crystal; system; theory; remark; transition-state level on the energy profile, with the gas-phase reactant as zero [eV]
O loss from adsorbed HCOOH to give CHOH* and O* on Mo(321) after preadsorption of 2.4 C5H5 per nm²; surface cell area 1.67 nm²; rev-vdW-DF2; "this method missed its lab check on clean surfaces' barriers; the layer has a lower arrangement that the search missed; any barrier to entering the layer is left out"; -1.43